| compound | symmetry | system | functional | remark | E_form [eV] |
|---|---|---|---|---|---|
| ZrTaMo2S8 | P-6m2 | neutral S vacancy (site 3 of 4), 36-atom cell, from the pure elements | PET-MAD-S 1.6 (machine-learned potential) | doubtful: it includes the strain energy of another functional's geometry | 3.05 |
| tetragonal MgLa₂Pd₃As₄ | P4̄m2, No. 115 | neutral V_La center, 40 atoms per supercell, pure elements as reference | PET-MAD-S 1.6 (machine-learned potential) | - | 3.96 |
| W3Mo | C2/m | neutral W vacancy (site 2 of 3), 32-atom cell, Mo-rich | r²SCAN+D3(BJ)-ATM | doubtful | 3.57 |
| rock salt uranium antimonide | - | neutral V_U center, 32-atom cell, Sb-rich growth conditions | GGA-PBEsol | - | 1.01 |
| hexagonal Ti₅In | P6̄2m, No. 189 | neutral V_In center, 36-atom cell, In-rich growth conditions | DFT-LDA | doubtful: it includes the strain energy of another functional's geometry | 3.71 |
| triclinic ordered Mg₀.₈Zn₀.₂In | P1̄, No. 2 | neutral Mgᵢ center, 30 atoms per supercell, pure elements as reference | r²SCAN+SOC | doubtful: it includes the strain energy of another functional's geometry | 0.42 |
| tetragonal Sr₂Zn₃Ga₄Si | P4̄m2, No. 115 | neutral V_Ga center (site 1 of 3), 30 atoms per supercell, pure elements as reference | DFT-LDA | doubtful: it includes the strain energy of another functional's geometry | 1.53 |
| monoclinic ZrCu₆Ga₆ | C2/m, No. 12 | neutral V_Cu center (site 1 of 2), 26 atoms per supercell, pure elements as reference | GGA-PBEsol | - | 0.83 |
| tetragonal Ca₄MgAg₃ | P4/mmm, No. 123 | neutral Mg_Ca center, 32 atoms per supercell, pure elements as reference | PET-MAD-S 1.6 (machine-learned potential) | - | 0.37 |
| NbRuRhPt | Pmmm | neutral Ru vacancy, 32-atom cell, from the pure elements | PET-OMat-S (machine-learned potential) | - | 1.56 |
| monoclinic InGaSe₃ | Cc, No. 9 | neutral Ga_In center, 30 atoms per supercell, pure elements as reference | HSE06 hybrid DFT | - | -0.10 |
| hexagonal Ti₅In₃ | P6₃/mcm, No. 193 | neutral V_Ti center (8-fold site), 32-atom cell, In-rich growth conditions | r²SCAN-L | doubtful: it includes the strain energy of another functional's geometry | 1.29 |